Simulation summary

| compound | symmetry | system | theory | remark | surface energy [J/m²] | expt. |
|---|---|---|---|---|---|---|
| NbTaHfC3 (110) | I4mm, tetragonal | thickness t = 9.1 Å | PW91 | doubtful: it includes the strain energy of another functional's geometry | 1.43 | - |
| WTaGe2Si2 (100) | C2/m, monoclinic | thickness t = 16.4 Å | GGA-PBEsol | doubtful: it includes the strain energy of another functional's geometry | 1.99 | - |
| iron diantimonide (010) | Pnnm, orthorhombic | thickness t = 9.6 Å | PET-OMat-S (machine-learned potential) | - | 0.87 | - |
| theta-Al2Cu | I4/mcm | (101) surface, 3.8 Å film | WC | doubtful: it includes the strain energy of another functional's geometry | 1.31 | - |
| C40 TaSi2 | P6422 | (0001) surface, 6.6 Å film | r²SCAN | doubtful: it includes the strain energy of another functional's geometry | 2.48 | - |
| Na3I2Br (11-20) | P-6m2, hexagonal | thickness t = 4.3 Å | PBE+D3(BJ) | doubtful: it includes the strain energy of another functional's geometry | 0.30 | - |
| ordered K0.8Na0.2Cl (010) | Immm, orthorhombic | thickness t = 9.2 Å | GGA-PBEsol | - | 0.12 | - |
| AgCu2 | P-3m1 | (10-10) surface, 11.7 Å film | PET-OMat-S (machine-learned potential) | - | 1.00 | - |
| KYC4 | C2/m | (010) surface, 9.7 Å film | GGA-PBE | - | 0.62 | - |
| RuO2 | P42/mnm | (100) surface, 8.9 Å film | GGA-PBEsol | - | 1.65 | - |
| InScYN3 (010) | Imm2, orthorhombic | thickness t = 7.1 Å | r²SCAN | - | 1.10 | - |
| CrB-type nickel monoboride (001) | - | thickness t = 8.9 Å | GGA-PBEsol | - | 2.81 | - |
| zincblende magnesium selenide (110) | - | thickness t = 12.6 Å | PBE+D3(BJ)+SOC | doubtful: it includes the strain energy of another functional's geometry | 0.64 | - |
| β-cobalt monoaluminide (110) | - | thickness t = 6.0 Å | GGA-PBEsol | - | 2.46 | - |
| AgTi (110) | P4/nmm, tetragonal | thickness t = 4.0 Å | r²SCAN | doubtful: it includes the strain energy of another functional's geometry | 1.69 | - |
| AlMgB4 (100) | Immm, orthorhombic | thickness t = 4.6 Å | PET-OMat-S (machine-learned potential) | - | 2.43 | - |
| ruthenium ditelluride (001) | Pa-3, cubic | thickness t = 6.4 Å | GGA-PBEsol | - | 1.01 | - |
| MnP-type tungsten monophosphide (001) | Pnma, orthorhombic | thickness t = 12.5 Å | GGA-PBE | doubtful: it includes the strain energy of another functional's geometry | 2.17 | - |
| monoclinic tungsten diphosphide (100) | - | thickness t = 7.4 Å | GGA-PBE | - | 1.53 | - |
| rock-salt ScBi | Fm-3m | (001) surface, 8.9 Å film | DFT-LDA | doubtful: it includes the strain energy of another functional's geometry | 0.68 | - |
| beta-trisilicon tetranitride (0001) | - | thickness t = 4.4 Å | GGA-PBE | doubtful: it includes the strain energy of another functional's geometry | 2.94 | Si3N4 (phase not stated): mean surface energy = 1.8 J/m² (clean powder) |
| ZnSnAsP | Cc | (010) surface, 12.2 Å film | DFT-LDA | doubtful: it includes the strain energy of another functional's geometry | 0.80 | - |
| Ru3Mo (0001) | P63/mmc, hexagonal | thickness t = 8.6 Å | DFT-LDA | - | 2.93 | - |
| chalcopyrite-type zinc silicon diphosphide (110) | - | thickness t = 13.4 Å | GGA-PBE | - | 0.81 | - |